{"compound": "amorphous SiO2 with a surface OH concentration of 4.1 × 10¹⁴ cm⁻²", "system": "etch step (*O)SiCl3 + HCl(g) + H2O(g) → *OH + H2O(g) + SiCl4(g) (HCl breaking the last Si-O back bond, with H2O as the proton's relay; once the site has reacted with 2 HCl), Si center, neighbors before reaction O (1.61 Å), Cl (2.01 Å), Cl (2.03 Å) and Cl (2.04 Å), scission of the 1.61 Å bond, 1.45 nm² cell", "method": "r2SCAN+rVV10", "remark": "one patch of a glass that a learned potential made; one site of one small amorphous model; the surface is metastable, as it has a lower form", "Δμ⊥ per cell (outward positive, post-step minus pre-step surface, any gas product gone) [e Å]": 0.06}